Compound; Space group; Theory; Volume per atom [Å³ per atom]
ordered K1.5Na0.5ZrTe3; C2/m; r²SCAN+rVV10; 33.2
NdSmGeBr2; P3m1; r²SCAN+rVV10; 30.8
MgSc2SnO6; R3; r2SCAN; 11.5
Ra2CrNpO6; Fm-3m; r²SCAN+U; 14.8
Hf2SeS3; P-3m1; r²SCAN+rVV10; 23.2
C10H10BCl3CuF4N2S2; P-1; r²SCAN+rVV10; 12.0
Zr6C4As; Cmcm; r2SCAN; 15.1
YbRh2SiP; I4mm; r2SCAN; 15.7
EuOsO4; P-1; r2SCAN; 12.7
La4AuC; C2/c; r2SCAN; 29.4
Li2CuNpS4; P2/m; r2SCAN; 18.4
Cs3Rb2(O2)4; C2/m; r²SCAN+rVV10; 23.5